DFT results

DFT-PBEsol predicts that a (0 0 1)-oriented surface of LaFeAl₄ [Pmma] (6.9 Å film) has an E_surf of 1.28 J/m2.

DFT-HSE06 predicts that a (1 1 0)-oriented surface of Sc₅Rh₄Sn [P4/mmm] (8.9 Å film) (remark: doubtful: it includes the strain energy of another functional's geometry) has an E_surf of 1.59 J/m2.

PBEsol+SOC predicts that a (1 1 0)-oriented surface of MnAl₄ [I4/m] (4.4 Å film) has an E_surf of 1.53 J/m2.

HSE03 predicts that a (0 1 0)-oriented surface of Cs₂SrPb₂Se₄ [C2/m] (8.6 Å film) (remark: doubtful: it includes the strain energy of another functional's geometry) has an E_surf of 0.31 J/m2.

DFT-HSE06 gives a (1 0 1)-oriented surface of CoPt [I4₁/amd] (10.0 Å film) (remark: doubtful: it includes the strain energy of another functional's geometry) an E_surf of 1.65 J/m2.

PET-OMat-S (machine-learned potential) predicts that a (1 1 0)-oriented surface of NbMo [Fd3̄m] (9.0 Å film) has an E_surf of 2.42 J/m2.

PET-OMat-S (machine-learned potential) gives a (1 0 0)-oriented surface of Cs₂VF₄ [I4/mmm] (10.6 Å film) (remark: not the ground state) an E_surf of 0.34 J/m2.

PET-OMAD-S+D3(BJ) (machine-learned potential) gives the (11-20) surface of MgCd4S2Te3 [R3m] (8.8 Å film) an E_surf of 0.47 J/m2.

DFT-r2SCAN gives the (10-10) surface of Zr3PtPd2Zn3 [P-62m] (12.3 Å film) an E_surf of 1.92 J/m2.

MACE-MPA-0 (machine-learned potential) predicts that a (101̄1)-oriented surface of LaAl₂C₂ [P3̄m1] (5.5 Å film) has an E_surf of 0.91 J/m2.

DFT-HSE06 gives a (112̄0)-oriented surface of Ti₄CuGaN₂ [P6̄m2] (7.4 Å film) (remark: doubtful: it includes the strain energy of another functional's geometry) an E_surf of 2.18 J/m2.

PET-OMAD-S+D3(BJ) (machine-learned potential) gives the (010) surface of CaP4 [P21/c] (10.3 Å film) an E_surf of 1.11 J/m2.

DFT-PBEsol gives a (0 1 0)-oriented surface of dimanganese boride (Mn₂B) [Fddd] (5.3 Å film) (remark: doubtful) an E_surf of 3.82 J/m2.

DFT-HSE06 predicts that the (11-20) surface of ZnSn2Bi [R3m] (4.4 Å film) (remark: doubtful: it includes the strain energy of another functional's geometry) has an E_surf of 0.24 J/m2.

PBEsol+D3(BJ) predicts that a (1 1 0)-oriented surface of lithium metasilicate (Li₂SiO₃) [Cmc2₁] (4.7 Å film) (remark: doubtful: it includes the strain energy of another functional's geometry) has an E_surf of 1.31 J/m2.

DFT-HSE06 gives a (101̄0)-oriented surface of HfAuAl [P6̄2m] (5.8 Å film) (remark: doubtful: it includes the strain energy of another functional's geometry) an E_surf of 2.21 J/m2.

DFT-r2SCAN predicts that the (100) surface of CaPdNiAl5 [Imm2] (9.8 Å film) has an E_surf of 1.42 J/m2.

r2SCAN+rVV10 gives a (1 0 0)-oriented surface of CrPtNi₃ [C2/m] (19.0 Å film) an E_surf of 2.62 J/m2.

SOGGA predicts that a (0 1 0)-oriented surface of MgLu₂TiO₆ [P2₁/c] (5.5 Å film) (remark: doubtful: it includes the strain energy of another functional's geometry) has an E_surf of 1.39 J/m2.

DFT-PBEsol gives a (1 1 0)-oriented surface of LaSc₂Ni [P4/mmm] (4.6 Å film) an E_surf of 1.04 J/m2.

DFT-PBEsol gives a (0 1 0)-oriented surface of Au₂Al [Cmc2₁] (8.9 Å film) an E_surf of 1.33 J/m2.

DFT-PBEsol predicts that a (0 0 1)-oriented surface of GdBiO₄ [P2₁/c] (7.7 Å film) has an E_surf of 1.08 J/m2.

DFT-r2SCAN gives a (1 0 0)-oriented surface of FeCoGa [I4mm] (4.3 Å film) an E_surf of 2.05 J/m2.

DFT-PBEsol predicts that a (112̄0)-oriented surface of ordered Hg₀.₂₅Zn₀.₇₅Se [P3m1] (6.1 Å film) has an E_surf of 0.30 J/m2.

SOGGA gives a (1 0 0)-oriented surface of WAl [P4/nmm] (13.0 Å film) an E_surf of 3.11 J/m2.

DFT-r2SCAN predicts that a (1 1 1)-oriented surface of vacancy-ordered double perovskite cesium hexabromostannate (12.5 Å film) has an E_surf of 0.08 J/m2.

DFT-HSE06 predicts that a (1 0 0)-oriented surface of Ti₄Nb₄Ir [I4/mmm] (9.6 Å film) (remark: doubtful: it includes the strain energy of another functional's geometry) has an E_surf of 1.93 J/m2.

r2SCAN+rVV10 predicts that a (1 1 0)-oriented surface of Ti₃NbRu₄ [P4/mmm] (10.8 Å film) has an E_surf of 2.91 J/m2.

PET-OMAD-S (machine-learned potential) predicts that the (10-11) surface of Y2C electride [R-3m] (6.1 Å film) has an E_surf of 0.94 J/m2.

DFT-r2SCAN gives a (1 1 0)-oriented surface of V₂NiCu [P4/mmm] (7.0 Å film) an E_surf of 2.57 J/m2.

DFT-HSE06 gives the (110) surface of rutile MgF2 [P42/mnm] (13.1 Å film) an E_surf of 0.64 J/m2.

DFT-HSE06 predicts that a (0 1 0)-oriented surface of TiAu₉ [C2/m] (4.0 Å film) (remark: doubtful: it includes the strain energy of another functional's geometry) has an E_surf of 1.01 J/m2.